First-principles data

[HSE06 hybrid DFT] Sr2MoO5 [C2]: mean Sr-site bond distance (CN = 6) = 2.527 Å